At the DD-PBE0 level, interstitial oxygen in amorphous InGaZnO4 quenched at 3 K/ps (at a site where it rests at charge 0 as a peroxide ion, with O bonded to Ga at 1.92 Å, In at 2.22 Å, and O bonded to Ga at 1.94 Å, In at 2.14 Å) (remark: a learned potential made the glass; not checked against measurements, and a related check on crystals missed; a single hole may be bound too weakly; one site in one model) shows an effective U parameter (correlation energy) of -0.71 eV.

According to HSE06, a Si vacancy near the interface of SiO2 on the polar faces of 4H-SiC (0.7 Å into the 4H-SiC from interface 1, the Si face, (0001), of 4H-SiC against SiO2, at a site bonded to 3 C + 1 O) (remark: one site in one model; includes a wider rearrangement of the stack; its rebonding leaves an atom further out short of a bond; not converged with the cell's size; a broken-symmetry spin state; this method missed its lab check) has an effective correlation energy U (negative for negative-U behavior), charge state -2 of 0.77 eV.

At the TASK level, a Si dangling bond (backed by three O) near the interface of SiO2 on Si(110) (model 2) (3.5 Å into the amorphous SiO2 from interface 1) (remark: one site in one model; not converged with the cell's size; the same calculation in HSE06 missed its lab check) shows an effective correlation energy U (negative for negative-U behavior), charge state 0 of 1.86 eV.

At the HISS level, interstitial O in amorphous In-Ga oxide (In:Ga = 1:1) (at a site where it rests at charge 0 as a peroxide ion, with O bonded to Ga at 1.93 Å, and O bonded to Ga at 1.87 Å, Ga at 1.91 Å) (remark: a learned potential made the glass; not checked against measurements, and a related check on crystals missed; a single hole may be bound too weakly; one site in one model) shows an effective U parameter (correlation energy) of -0.55 eV.